DFT results

Compound	Space group	Case	Functional	Energy given off on taking up O2 [eV per molecule]	Mass that the first step takes up as O2 [%]
Sc2Zr3IrPt2	Ama2	species: O2	r2SCAN	12.42	0.8